Formula & Space group & Method & Remark & Energy relative to the CsCl type structure [meV/atom] \\
\hline
VNi & R-3m & RPA@PBEsol & doubtful: it includes the strain energy of another functional's geometry & 42.82 \\
rhombohedral CuPd & R$\bar{3}$m, #166 & RPA@r2SCAN & - & 26.33 \\